First-principles data

PbZn₂O₃ [Immm], at 2.5 GPa; AM05; average volume per atom 12.3 Å^3/atom
La₄In₂O [I4/mmm]; MACE-MPA-0 (machine-learned potential); average volume per atom 29.5 Å^3/atom